transition-state theory on optB88-vdW//r2SCAN+rVV10 run on Cu (111), bare, reaction Ru(EtCp)2 → C14H17Ru* + H* (by C-H scission; Ru(EtCp)2 = bis(ethylcyclopentadienyl)ruthenium) at a full inhibitor layer of isopropanol (bound by iPrOH → C3H7O* + ½ H2; 3.4 per nm²), supercell area 1.48 nm², p_gas = 10 Pa (remark: not checked against measurements; assumes that the H is carried off; the inhibitors move aside, over an unknown barrier; with estimated vibrations) finished: log10 of the site-normalized net reaction rate in s⁻¹ at 150 °C, with competing channels neglected = -15.0, log10 of the site-normalized net reaction rate in s⁻¹ at 250 °C, with competing channels neglected = -12.3, log10 of the site-normalized net reaction rate in s⁻¹ at 350 °C, with competing channels neglected = -10.3
transition-state theory on rev-vdW-DF2//r2SCAN+rVV10 run on TiN(100) (clean surface), MoCl5 adsorbed on a full inhibitor layer of 1,3-diisopropylimidazol-2-ylidene (bound by IiPr → C9H15N2* + ½ H2; 1.7 per nm²), 1.78 nm² supercell (remark: not checked against measurements; its electronic state is in doubt; with estimated vibrations) finished: Arrhenius activation energy of molecular desorption at 400 °C = 3.17 eV, log10(k_des/s⁻¹) for molecular desorption at 250 °C = -11.9, log10(k_des/s⁻¹) for molecular desorption at 400 °C = -5.0, log10(k_des/s⁻¹) for molecular desorption at 550 °C = -0.7